Li3AuS2 (Ibam, orthorhombic) was studied in HSE06, where its formation energy equals -1.1 eV per atom. Within r2SCAN+rVV10, CaAgP (P63/mmc, hexagonal) is found to have a formation energy of -0.9 eV per atom. Within r2SCAN+rVV10, TiPtZn2 (F-43m, cubic) is found to have a formation energy of -0.6 eV per atom. Within r²SCAN, Ba3Ti2O7 (I4/mmm, tetragonal) is found to have a formation energy of -3.3 eV per atom. KTa2O5 (Cmmm) was studied in r2SCAN+rVV10, where its formation energy equals -2.9 eV per atom. Within r2SCAN+D4, AgCuI2 (I-42d, tetragonal) is found to have a formation energy of -0.2 eV per atom. K2NbVO6 (Cm, monoclinic) was studied in r²SCAN, where its formation energy equals -2.6 eV per atom. ScGeSi (Cmcm, orthorhombic) was studied in r²SCAN, where its formation energy equals -0.5 eV per atom. CsPdTe2 (C2/m, monoclinic) was studied in r2SCAN+rVV10, where its formation energy equals -0.7 eV per atom. Within r2SCAN+rVV10, BaAlSn (P-6m2, hexagonal) is found to have a formation energy of -0.6 eV per atom. Li5MgGaAl (R3m, rhombohedral) was studied in r²SCAN, where its formation energy equals -0.2 eV per atom. Within PBEsol, KZn4AsP2 (R-3m, rhombohedral) is found to have a formation energy of -0.3 eV per atom.